* WO3 (space group P21/c), Gd on W's site: DD-RSH-CAM (remark: this charge state isn't settled) distance between Gd and its nearest neighbor O in the -1 charge state 2.14 Å, Gd off-site displacement, q = -1 0.24 Å, distance between Gd and its nearest neighbor O in the -3 charge state 2.14 Å, Gd off-site displacement, q = -3 0.11 Å
* antifluorite dirhodium phosphide: r2SCAN meta-GGA (remark: not checked against measurements) Rh s-orbital share of the PDOS at EF 4 %, Rh p contribution to the projected density of states at the Fermi level 5 %, PDOS_Rh-d(EF)/ΣPDOS(EF) 74 %, P s-orbital share of the PDOS at EF 3 %, P p contribution to the projected density of states at the Fermi level 13 %, PDOS_P-d(EF)/ΣPDOS(EF) 1 %
* wurtzite AlN with B on 16.7% of the cation sites, (0001) film at +1% biaxial strain, one quasi-random Al40B8N48 cell, lowest unconstrained path found for polarization reversal in 48 formula units: HSE06 on r2SCAN+rVV10 geometries (remark: not checked against measurements) ΔEsw (switching barrier) 73.9 meV per formula unit
* elemental ruthenium (space group P6₃/mmc, #194), O at an interstitial site (Oᵢ): LAK + defect scattering theory Δρ0,avg/c in the dilute limit 6.64 μΩ cm per at.%